compound & space group & system & functional & remark & net magnetization [μB per atom] \\
\hline
Pu2Pt2Ga & P4/mbm & - & r2SCAN-L & not the ground state & 2.0 \\
IrPt12Ga3 & P4/mmm & - & GGA-PBEsol & - & 0.0 \\
Co8Pt & I4/mmm & - & HSE06 & - & 1.8 \\
CrSe & P63/mmc & - & vdW-DF-cx & - & 1.9 \\
F6NiOs & R-3 & - & GGA-PBEsol & - & 0.5 \\
KNp2Se6 & Immm & - & r2SCAN-L & - & 0.7 \\
InMn2Rh3 & P4/mmm & +1.6% axial strain in the [001] direction & LAK & - & 1.5 \\
CoTa & Pm-3m & under biaxial strain of -3% in the (001) plane & LDA & not the ground state & 0.1 \\
AgCu2Ni3 & P-3m1 & lattice fixed to that of CoNi3Cu2 & r²SCAN & - & 0.2 \\
Co6RhRu & Pmm2 & under biaxial strain of +2% in the (001) plane & MGGAC & - & 1.5 \\
AuFeNi2 & R-3m & under biaxial strain of +1.5% in the (0001) plane & LDA & - & 1.0 \\
FePd3Pt5 & Imm2 & spins antiparallel between neighbouring (001) planes & HSE06 & - & 0.0 \\
Ag2Cu2Ni3 & C2/m & - & LDA & - & 0.0 \\
N2TeU2 & I4/mmm & - & LDA & - & 0.8 \\
MnFePt2Ni4 & Pmm2 & - & GGA-PBEsol & - & 1.2 \\
Fe2NiPd3Pt2 & Amm2 & -4.5% axial strain in the [010] direction & r²SCAN & - & 1.0 \\